DFT results

Task: estimate the r2SCAN result for orthorhombic PdPtNi₂Zn₄ [Pmmm] ((2,2) superlattice).
Answer: formation energy -0.42 eV/atom

Task: estimate the PBEsol result for orthorhombic ZrTaSi₂ [Pmn2₁].
Answer: formation energy -0.75 eV/atom